First-principles data

IrP<sub>2</sub>O<sub>5</sub> in Cm was studied in r2SCAN+rVV10, where its average volume per atom equals 12.6 Å³/atom.